DFT results

DFT (r2SCAN) gives Li5Hf13N16 [Pm] a density ρ of 11.43 g/cc, a cohesive energy of 6.63 eV/atom and a DOS at the Fermi level of 0.135 per eV per atom.
DFT (r2SCAN) predicts that CuAu3Be4 [R3] has a density ρ of 11.77 g/cc, a decomposition energy ΔEd (compound minus competing phases) of 40 meV atom⁻¹, a cohesive energy of 3.78 eV/atom and a DOS at the Fermi level of 0.26 per eV per atom.
DFT (r2SCAN) predicts that trigonal Ti₃Au₄N₂ [P-3m1] has a density ρ of 12.62 g/cc, a decomposition energy ΔEd (compound minus competing phases) of 42 meV atom⁻¹, a cohesive energy of 5.14 eV/atom and a DOS at the Fermi level of 0.50 per eV per atom.
DFT (r2SCAN) gives Zn8I2O15 [P-31m] a density ρ of 6.35 g/cc, a decomposition energy ΔEd (compound minus competing phases) of 115 meV atom⁻¹ and a cohesive energy of 3.32 eV/atom.